First-principles data

Crystal	Symmetry	System	Theory	Cell length a [angstrom]	Lattice constant b [angstrom]	Lattice constant c [angstrom]	Volumetric mass density [g/cc]	Average nearest-neighbor distance ⟨dNN⟩ [angstrom]	Minimum first-shell distance around Sc [angstrom]
ScAgBr4	No. 10	-0.8% [001] uniaxial strain	PBE+D3(BJ)	6.213	3.900	6.950	4.660	2.680	2.630